{"compound": "CoRh6Ir5", "space_group": "Immm", "method": "r²SCAN", "field gradient's asymmetry (Co)": 0.19}